Calculated properties

harmonic transition-state theory on RPBE//rev-vdW-DF2 gives the reaction CCCH2CH2C(O)O* → CCCH2CHC(O)O* + H* on Ir(100) a log10 of the forward rate coefficient in s⁻¹ at 200 °C of -0.2, a log10 of the forward rate coefficient in s⁻¹ at 300 °C of 2.0, a log10 of the forward rate coefficient in s⁻¹ at 400 °C of 3.6 and a log10 of the reverse rate constant in s⁻¹ at 300 °C, per site at unit coverages of 5.1.
harmonic transition-state theory on r²SCAN+rVV10//rev-vdW-DF2 predicts that the reaction HCHO* → CH2* + O* on Mo(110) precovered with 4.5 N(CH3)2 per nm² (1.12 nm² cell) (remark: the same calculation in rev-vdW-DF2 missed its lab check on clean surfaces' barriers; the layer rearranges into a higher form than its reference, and a lower one may exist) has a log10 of the forward rate coefficient in s⁻¹ at 200 °C of 5.2, a log10 of the forward rate coefficient in s⁻¹ at 300 °C of 6.6, a log10 of the forward rate coefficient in s⁻¹ at 400 °C of 7.6 and a log10 of the reverse rate constant in s⁻¹ at 300 °C, per site at unit coverages of -10.2.
harmonic transition-state theory on optB88-vdW//rev-vdW-DF2 gives the step (CH3)3CNH2* → CH3C(CH2)(CH3)NH2* + H* on DMBD-precovered Ru(0001) (1.3 DMBD/nm²) (1.59 nm² cell, dmbd: 2,3-dimethylbutadiene) (remark: the same calculation in rev-vdW-DF2 missed its lab check on clean surfaces' barriers; may be too fast, as any rise to the separated fragments isn't counted) a log10 of the forward rate coefficient in s⁻¹ at 200 °C of 6.1, a log10 of the forward rate coefficient in s⁻¹ at 300 °C of 7.2 and a log10 of the forward rate coefficient in s⁻¹ at 400 °C of 8.0.
harmonic transition-state theory on rev-vdW-DF2 predicts that the surface reaction C2H4_ads → CH2CH_ads + H_ads on single-crystal Rh(100) (remark: this method missed its lab check on barriers) has a log10 of the forward rate coefficient in s⁻¹ at 200 °C of 9.9, a log10 of the forward rate coefficient in s⁻¹ at 300 °C of 10.4, a log10 of the forward rate coefficient in s⁻¹ at 400 °C of 10.7, a log10 of the reverse rate constant in s⁻¹ at 300 °C, per site at unit coverages of 7.6 and a common logarithm of the reaction probability per molecule striking the surface from the gas at 300 °C of 0.0.